First-principles data

Crystal	System	Method	Remark	Result
Ru 3-mer on Si(111) with a complete CH$_3$ termination of one CH$_3$ on every top Si atom	lowest-energy isomer identified, without surface reaction	r²SCAN+rVV10	this method missed its lab check; rests on an intact structure that is metastable against reacting with the surface	formation energy per metal atom (reference: bulk metal) 4.17 eV; E$_b$/n relative to isolated gas-phase atoms (positive = bound) 2.50 eV
a 6-atom Ir cluster on bare TiN(111), ending in Ti	lowest form found, unreacted with the surface	r²SCAN+rVV10	this method missed its lab check; a larger cell may hold a lower, longer shape; the slab's magnetism may be an artefact	formation energy per metal atom (reference: bulk metal) -0.42 eV; E$_b$/n relative to isolated gas-phase atoms (positive = bound) 8.00 eV; energy to split into supported clusters of 4 and 2 atoms 0.16 eV; energy to split into supported clusters of 3 and 3 atoms 0.21 eV
a 2-atom Pt cluster on a free monolayer of MoS2, with one top S in 16 missing	lowest form found, unreacted with the surface	DFT (PBEsol)	the same calculation in r2SCAN+rVV10 missed its lab check; a much lower form may have been missed; the flat form isn't level	formation energy per metal atom (reference: bulk metal) 1.45 eV
5-atom Ru nucleus on low-cristobalite SiO$_2$(101) covered with 4.9 Si-CH$_3$ moieties per nm²	lowest-energy isomer identified, without surface reaction	DFT (PBEsol)	the same calculation in r2SCAN+rVV10 missed its lab check	formation energy per metal atom (reference: bulk metal) 3.44 eV; E$_b$/n relative to isolated gas-phase atoms (positive = bound) 4.33 eV
Al6 cluster adsorbed on the clean (-111) surface of monoclinic HfO$_2$	lowest-energy isomer identified, without surface reaction	rev-vdW-DF2	the same calculation in r2SCAN+rVV10 missed its lab check	formation energy per metal atom (reference: bulk metal) 0.61 eV; E$_b$/n relative to isolated gas-phase atoms (positive = bound) 2.73 eV; energy to split into supported clusters of 4 and 2 atoms 1.57 eV; energy to split into supported clusters of 3 and 3 atoms 1.74 eV